First-principles data

compound	space group	system	functional	calculated VBM–CBM gap [eV]
MgY2Rh2	Immm	at 3 GPa	optPBE-vdW	0.00
spinel Ge2SiN4	-	+1% biaxial strain in the (111) plane	DD-RSH-CAM	3.50